Computed values

bond-order (force field) gives ordered Cd$_{0.8}$Zn$_{0.2}$Te (Imm2) a VRH shear modulus G of 17.82 GPa and an aggregate Young's modulus Y (VRH) of 46.58 GPa.

DFT (PBEsol) predicts that ScAl$_{2}$Ru$_{3}$ (P$\bar{3}$m1) (remark: doubtful: it includes the strain energy of another functional's geometry) has an enthalpy of formation of -0.57 eV per atom.

r2SCANh gives TaAsO5 (C2/c) a computed E$_{gap}$ of 4.99 eV.

PET-MAD-S 1.6+D3(BJ) (machine-learned potential) gives In$_{3}$Ga$_{3}$Se$_{4}$Te$_{2}$ (Cm) a volume per atom of 28.8 Å³/atom.